DFT results

Task: estimate the DFT-r2SCAN result for an In atom (bonded to 6 O; to 5 O without the defect; 3.73 Å from the defect) at interstitial H (charge +1; as a hydroxyl; nearest metals Ga at 2.4 Å, Zn at 2.4 Å, Zn at 2.5 Å, Zn at 2.8 Å and Ga at 2.9 Å) in am-InGaZnO$_{4}$ (remark: not checked against measurements; a learned potential made the glass; without the cell's charged background, about 0.2 eV higher per unit of positive charge; with the core hole its sign may differ).
Answer: initial-state In 1s core-level binding energy shift relative to the In average in the defect-free film -0.12 eV and In 1s binding energy shift in the initial-state approximation, relative to the same atom without the defect 0.22 eV

Q: What does DFT-r2SCAN give for an In atom (bonded to 6 O; 3.06 Å from the defect) at interstitial H (charge -1; as a hydroxyl; nearest metals Zn at 2.3 Å, Zn at 2.4 Å, In at 2.7 Å, In at 2.7 Å and In at 3.1 Å) in a-InGaZnO (In:Ga:Zn = 5:1:6) (remark: not checked against measurements; a learned potential made the glass; metals trap two of the electrons, and in HSE06 such forms are almost never as stable as charge +1; includes a lasting rearrangement of the glass; without the cell's charged background, about 0.2 eV higher per unit of positive charge; with the core hole its sign may differ)?
A: The initial-state In 1s core-level binding energy shift relative to the In average in the defect-free film is 0.14 eV and the In 1s binding energy shift in the initial-state approximation, relative to the same atom without the defect is -0.11 eV.

Q: What does DFT-r2SCAN give for an In atom (bonded to 6 O; 3.34 Å from the defect) at interstitial H (charge +1; as a hydroxyl; nearest metals Zn at 2.5 Å, Zn at 2.6 Å, Ga at 2.7 Å, In at 2.7 Å and In at 2.9 Å) in amorphous In-Ga-Zn oxide (In:Ga:Zn = 2:2:1) (remark: not checked against measurements; a learned potential made the glass; without the cell's charged background, about 0.2 eV higher per unit of positive charge; with the core hole its sign may differ)?
A: The initial-state In 1s core-level binding energy shift relative to the In average in the defect-free film is -0.32 eV and the In 1s binding energy shift in the initial-state approximation, relative to the same atom without the defect is 0.24 eV.

Q: What does DFT-r2SCAN give for an In atom (bonded to 4 O; to 5 O without the defect; 2.82 Å from the defect) at an O vacancy (charge 0; the missing O was bonded to 1 In, 1 Ga and 2 Zn; nearest metals Ga at 1.7 Å, Zn at 1.7 Å, Zn at 1.9 Å, In at 2.8 Å and Ga at 3.5 Å) in amorphous In-Ga-Zn oxide (In:Ga:Zn = 1:3:6) (remark: not checked against measurements; a learned potential made the glass; with the core hole its sign may differ)?
A: The initial-state In 1s core-level binding energy shift relative to the In average in the defect-free film is 0.42 eV and the In 1s binding energy shift in the initial-state approximation, relative to the same atom without the defect is 0.13 eV.

Q: What does DFT-r2SCAN give for an In atom (bonded to 5 O; 2.70 Å from the defect) at interstitial H (charge +1; as a hydroxyl; nearest metals Zn at 2.4 Å, In at 2.7 Å, In at 2.7 Å, In at 2.7 Å and Ga at 3.4 Å) in a-InGaZnO (In:Ga:Zn = 3:1:2) (remark: not checked against measurements; a learned potential made the glass; without the cell's charged background, about 0.2 eV higher per unit of positive charge; with the core hole its sign may differ)?
A: The initial-state In 1s core-level binding energy shift relative to the In average in the defect-free film is 0.32 eV and the In 1s binding energy shift in the initial-state approximation, relative to the same atom without the defect is 0.12 eV.

Q: What does DFT-r2SCAN give for an In atom (bonded to 5 O and 1 H; to 5 O without the defect; 1.97 Å from the defect) at an O vacancy holding one H (charge +1; as H on metal; the missing O was bonded to 2 In and 2 Ga; nearest metals Ga at 2.1 Å, In at 2.2 Å, In at 2.2 Å, Ga at 2.4 Å and In at 3.5 Å) in a-InGaZnO (In:Ga:Zn = 3:2:1) (remark: not checked against measurements; a learned potential made the glass; without the cell's charged background, about 0.2 eV higher per unit of positive charge; with the core hole its sign may differ)?
A: The initial-state In 1s core-level binding energy shift relative to the In average in the defect-free film is 0.38 eV and the In 1s binding energy shift in the initial-state approximation, relative to the same atom without the defect is 0.41 eV.

Task: estimate the DFT-r2SCAN result for an In atom (bonded to 6 O; 3.55 Å from the defect) at interstitial H (charge -1; as a hydroxyl; nearest metals Zn at 2.6 Å, In at 2.6 Å, Zn at 3.0 Å, In at 3.0 Å and In at 3.2 Å) in a-InGaZnO (In:Ga:Zn = 5:1:3) (remark: not checked against measurements; a learned potential made the glass; it may ionize in a larger cell; metals trap two of the electrons, and in HSE06 such forms are almost never as stable as charge +1; includes a lasting rearrangement of the glass; without the cell's charged background, about 0.2 eV higher per unit of positive charge; with the core hole its sign may differ).
Answer: initial-state In 1s core-level binding energy shift relative to the In average in the defect-free film -0.07 eV and In 1s binding energy shift in the initial-state approximation, relative to the same atom without the defect 0.01 eV

Task: estimate the DFT-r2SCAN result for an In atom (bonded to 5 O; 3.79 Å from the defect) at interstitial H (charge -1; as a hydroxyl; nearest metals Ga at 2.4 Å, Zn at 2.6 Å, Ga at 2.6 Å, Ga at 2.6 Å and In at 2.9 Å) in amorphous In-Ga-Zn oxide (In:Ga:Zn = 2:1:1) (remark: not checked against measurements; a learned potential made the glass; the structure isn't a minimum in HSE06; metals trap two of the electrons, and in HSE06 such forms are almost never as stable as charge +1; includes a lasting rearrangement of the glass; without the cell's charged background, about 0.2 eV higher per unit of positive charge; with the core hole its sign may differ).
Answer: initial-state In 1s core-level binding energy shift relative to the In average in the defect-free film 0.04 eV and In 1s binding energy shift in the initial-state approximation, relative to the same atom without the defect -0.06 eV

Task: estimate the DFT-r2SCAN result for an In atom (bonded to 6 O; to 7 O without the defect; 2.66 Å from the defect) at an O vacancy (charge +2; the missing O was bonded to 2 In, 1 Ga and 1 Zn; nearest metals Zn at 2.1 Å, In at 2.4 Å, Ga at 2.5 Å, In at 2.7 Å and Zn at 3.3 Å) in a-InGaZnO (In:Ga:Zn = 3:1:1) (remark: not checked against measurements; a learned potential made the glass; includes a lasting rearrangement of the glass; without the cell's charged background, about 0.2 eV higher per unit of positive charge; with the core hole its sign may differ).
Answer: initial-state In 1s core-level binding energy shift relative to the In average in the defect-free film 0.44 eV and In 1s binding energy shift in the initial-state approximation, relative to the same atom without the defect 0.09 eV

Q: What does DFT-r2SCAN give for an In atom (bonded to 6 O; 3.04 Å from the defect) at interstitial H (charge -1; as H on metal; nearest metals Zn at 1.6 Å, In at 1.8 Å, In at 3.0 Å, Ga at 3.2 Å and In at 3.2 Å) in a-InGaZnO (In:Ga:Zn = 4:1:1) (remark: not checked against measurements; a learned potential made the glass; usually not the lowest form at this charge; without the cell's charged background, about 0.2 eV higher per unit of positive charge; with the core hole its sign may differ)?
A: The initial-state In 1s core-level binding energy shift relative to the In average in the defect-free film is -0.81 eV and the In 1s binding energy shift in the initial-state approximation, relative to the same atom without the defect is -0.01 eV.

Task: estimate the DFT-r2SCAN result for an In atom (bonded to 5 O and 1 H; to 6 O without the defect; 2.31 Å from the defect) at an O vacancy holding one H (charge +1; as H on metal; the missing O was bonded to 4 In; nearest metals In at 2.2 Å, In at 2.2 Å, In at 2.3 Å, In at 2.3 Å and In at 3.4 Å) in amorphous In-Ga-Zn oxide (In:Ga:Zn = 10:1:1) (remark: not checked against measurements; a learned potential made the glass; without the cell's charged background, about 0.2 eV higher per unit of positive charge; with the core hole its sign may differ).
Answer: initial-state In 1s core-level binding energy shift relative to the In average in the defect-free film 0.25 eV and In 1s binding energy shift in the initial-state approximation, relative to the same atom without the defect 0.39 eV

Q: What does DFT-r2SCAN give for an In atom (bonded to 5 O; to 6 O without the defect; 2.52 Å from the defect) at an O vacancy holding two H (charge +2; as one H on metal and a hydroxyl; the missing O was bonded to 4 In; nearest metals In at 1.9 Å, In at 2.2 Å, In at 2.3 Å, In at 2.5 Å and In at 3.7 Å) in am-In$_{2}$O$_{3}$ (remark: not checked against measurements; a learned potential made the glass; without the cell's charged background, about 0.2 eV higher per unit of positive charge; with the core hole its sign may differ)?
A: The initial-state In 1s core-level binding energy shift relative to the In average in the defect-free film is 0.46 eV and the In 1s binding energy shift in the initial-state approximation, relative to the same atom without the defect is 0.19 eV.

Q: What does DFT-r2SCAN give for an In atom (bonded to 5 O; to 6 O without the defect; 2.55 Å from the defect) at an O vacancy holding two H (charge 0; as two H on metals; the missing O was bonded to 1 In and 3 Zn; nearest metals Zn at 1.9 Å, Zn at 2.1 Å, Zn at 2.3 Å, In at 2.6 Å and Zn at 3.1 Å) in a-InGaZnO (In:Ga:Zn = 1:1:4) (remark: not checked against measurements; a learned potential made the glass; with the core hole its sign may differ)?
A: The initial-state In 1s core-level binding energy shift relative to the In average in the defect-free film is -0.04 eV and the In 1s binding energy shift in the initial-state approximation, relative to the same atom without the defect is 0.41 eV.

Task: estimate the DFT-r2SCAN result for an In atom (bonded to 5 O; to 6 O without the defect; 2.30 Å from the defect) at an O vacancy (charge +2; the missing O was bonded to 4 In; nearest metals In at 2.3 Å, In at 2.3 Å, In at 2.5 Å, In at 3.0 Å and In at 3.2 Å) in amorphous In-Ga oxide (In:Ga = 3:1) (remark: not checked against measurements; a learned potential made the glass; includes a lasting rearrangement of the glass; without the cell's charged background, about 0.2 eV higher per unit of positive charge; with the core hole its sign may differ).
Answer: initial-state In 1s core-level binding energy shift relative to the In average in the defect-free film 0.32 eV and In 1s binding energy shift in the initial-state approximation, relative to the same atom without the defect 0.29 eV

Q: What does DFT-r2SCAN give for an In atom (bonded to 5 O and 1 H; to 6 O without the defect; 2.02 Å from the defect) at an O vacancy holding one H (charge -1; as H on metal; the missing O was bonded to 3 In and 1 Ga; nearest metals In at 2.0 Å, Ga at 2.1 Å, In at 2.2 Å, In at 2.4 Å and Ga at 3.2 Å) in amorphous In-Ga oxide (In:Ga = 1:1) (remark: not checked against measurements; a learned potential made the glass; it may ionize in a larger cell; metals trap two of the electrons, and in HSE06 such forms are almost never as stable as charge +1; without the cell's charged background, about 0.2 eV higher per unit of positive charge; with the core hole its sign may differ)?
A: The initial-state In 1s core-level binding energy shift relative to the In average in the defect-free film is 0.54 eV and the In 1s binding energy shift in the initial-state approximation, relative to the same atom without the defect is 0.36 eV.

Task: estimate the DFT-r2SCAN result for an In atom (bonded to 6 O; 3.21 Å from the defect) at interstitial H (charge -1; as H on metal; nearest metals In at 1.9 Å, In at 2.3 Å, Zn at 2.6 Å, Zn at 2.9 Å and In at 3.2 Å) in a-InZnO (In:Zn = 5:1) (remark: not checked against measurements; a learned potential made the glass; usually not the lowest form at this charge; without the cell's charged background, about 0.2 eV higher per unit of positive charge; with the core hole its sign may differ).
Answer: initial-state In 1s core-level binding energy shift relative to the In average in the defect-free film 0.17 eV and In 1s binding energy shift in the initial-state approximation, relative to the same atom without the defect 0.24 eV

Q: What does DFT-r2SCAN give for an In atom (bonded to 5 O; 3.00 Å from the defect) at an O vacancy (charge 0; the missing O was bonded to 1 In and 3 Zn; nearest metals Zn at 1.5 Å, Zn at 1.7 Å, Zn at 1.7 Å, Zn at 2.7 Å and In at 3.0 Å) in a-InZnO (In:Zn = 1:1) (remark: not checked against measurements; a learned potential made the glass; it may ionize in a larger cell; includes a lasting rearrangement of the glass; with the core hole its sign may differ)?
A: The initial-state In 1s core-level binding energy shift relative to the In average in the defect-free film is 0.11 eV and the In 1s binding energy shift in the initial-state approximation, relative to the same atom without the defect is 0.04 eV.

Q: What does DFT-r2SCAN give for an In atom (bonded to 5 O; to 6 O without the defect; 3.87 Å from the defect) at interstitial H (charge -1; as H on metal; nearest metals Zn at 1.6 Å, In at 1.9 Å, Ga at 2.8 Å, In at 2.9 Å and In at 2.9 Å) in amorphous In-Ga-Zn oxide (In:Ga:Zn = 1:2:1) (remark: not checked against measurements; a learned potential made the glass; usually not the lowest form at this charge; without the cell's charged background, about 0.2 eV higher per unit of positive charge; with the core hole its sign may differ)?
A: The initial-state In 1s core-level binding energy shift relative to the In average in the defect-free film is 0.06 eV and the In 1s binding energy shift in the initial-state approximation, relative to the same atom without the defect is -0.22 eV.

Task: estimate the DFT-r2SCAN result for an In atom (bonded to 5 O; to 6 O without the defect; 3.16 Å from the defect) at an O vacancy (charge 0; the missing O was bonded to 2 Ga and 1 Zn; nearest metals Ga at 1.4 Å, Ga at 1.7 Å, Zn at 2.0 Å, Zn at 3.0 Å and In at 3.2 Å) in a-InGaZnO (In:Ga:Zn = 2:1:2) (remark: not checked against measurements; a learned potential made the glass; with the core hole its sign may differ).
Answer: initial-state In 1s core-level binding energy shift relative to the In average in the defect-free film 0.08 eV and In 1s binding energy shift in the initial-state approximation, relative to the same atom without the defect 0.01 eV